Compound	System	Theory	Remark	ΔQ relative to Zr self-diffusion (ΔE_m − E_b, vacancy mechanism, E_b > 0 for attraction) [eV]
Sn at an Zr site in a-Zr₄₁Si₁₁N₄₈	mean over sites	r²SCAN	not checked against measurements; a learned potential made the glass; some hops differ from the host atom's; some hops end in hardly any well; sites were chosen for an easy hop of the host's atom	-1.45